Computed values

Formula	Functional	Remark	d_min(adatom–Ru) at the lowest-energy adsorption site [angstrom]	Vertical distance above the outermost atom of the clean surface, at the minimum-energy site [angstrom]	Bader charge in the ground-state adsorption site [e]	Hirshfeld spin moment (absolute value) of the adsorbed atom at its global-minimum adsorption site [Bohr magnetons]
single Mo adatom on the Ru(0001) surface whose outermost layer is one-quarter Al	PBEsol	the added element's arrangement is assumed	2.33	1.50	0.44	0.00